Crystal	Case	Method	Remark	Harmonic vibrational frequency of the band's lowest mode [cm⁻¹]	Harmonic wave number of the uppermost mode in the band [cm⁻¹]	ω_harm for an E-field along the surface normal [cm⁻¹]	Harmonic IR band position for light polarized parallel to the surface [cm⁻¹]
α-cristobalite SiO2(101) with 4.9 single silanols per nm²	band of the Si-O stretch of OH bonded to Hf and Si (mixed with the torsion of OH bonded to Si; 2 modes per cell) at the reacting site after the step O-HfCl3* + H2O → O-HfCl2(OH)* + HCl (earlier: HfCl4 binds at O-H and loses Cl as HCl), 1.6 nm² cell	r2SCAN+rVV10	such values missed their lab check in r2SCAN+rVV10; the product may have lower forms	816	836	833	820